## Hf<sub>3</sub>S<sub>4</sub>Se<sub>2</sub>, free-standing 2D crystal, biaxial in-plane strain ε = +0.75%
GLLB-SC results
remark: doubtful
mean electron mass: 0.46 m_e

## Mg<sub>3</sub>CdSSe<sub>3</sub> in R3m
GLLB-SC results
mean electron mass: 0.23 m_e

## BiZrBaNaO<sub>6</sub> in P4/nmm
PBE results
remark: doubtful
mean electron mass: 0.38 m_e

## HfSnO4 in P4/mmm
GLLB-SC results
mean electron mass: 0.31 m_e

## Pb2SnTiO6 in R3m
vdW-DF-C09 results
remark: doubtful
mean electron mass: 0.87 m_e

## tin selenide in Cmcm, -1.5% uniaxial deformation along [100]
LDA (VWN) results
mean electron mass: 0.23 m_e

## GeSi<sub>2</sub>O<sub>6</sub> in C2/c, lattice fixed to that of SnSi<sub>2</sub>O<sub>6</sub>
GLLB-SC results
mean electron mass: 0.60 m_e

## ScAlSi<sub>2</sub>O<sub>7</sub> in C2
PBEsol results
mean electron mass: 1.49 m_e